Calculated properties

| formula | case | theory | remark | alloy formation energy referenced to the corresponding MnPtS4 and MnPtSe4 sheets [meV/atom] |
|---|---|---|---|---|
| PtMnSe2S2 | 2D form | PBE+U | doubtful: it includes the strain energy of another functional's geometry | 1.670 |